Calculated properties

r2SCAN predicts that indium gallium aluminum sulfide (In<sub>2</sub>GaAlS<sub>4</sub>) (space group #82) has a hole conductivity effective mass (directional harmonic mean) of 0.545 m_0.

rVV10 gives C<sub>3</sub>H<sub>3</sub>BrO<sub>2</sub> (space group #36) (at 2 GPa) a hole conductivity effective mass (directional harmonic mean) of 3.509 m_0 and a median energy of optical excitations of 7.597 eV.

mBJ predicts that Ca<sub>3</sub>Se<sub>2</sub>S (space group #6) has a hole conductivity effective mass (directional harmonic mean) of 0.695 m_0.

PBEsol predicts that cubic AgTaO<sub>3</sub> (on the lattice of KTaO3) has a hole conductivity effective mass (directional harmonic mean) of 1.635 m_0, a G<sub>H</sub> of 87.33 GPa, a polycrystalline Young's modulus (Hill) of 228.2 GPa, a single-crystal elastic constant C11 of 405.5 GPa and a single-crystal elastic constant C12 of 92.70 GPa.